Q: What does hybrid DFT (HSE06) give for the (100) surface of Mg2ZnO3 (Cmc21) (9.8 Å film)?
A: The avg. NN distance r_NN is 1.931 angstrom, the film thickness (nucleus to nucleus) is 8.179 angstrom and the shortest interatomic contact is 1.890 angstrom.

Q: What does DFT (PBEsol) give for a (101) surface slab of intermetallic V5W4Ru (approx. thickness: 9 Å, orientation: {510} (parent cubic basis), substitution: Cr for outermost V)?
A: The avg. NN distance r_NN is 2.554 angstrom, the thickness t measured between outermost atomic centres is 8.153 angstrom and the substituent–host nearest-neighbor distance in the film is 2.553 angstrom.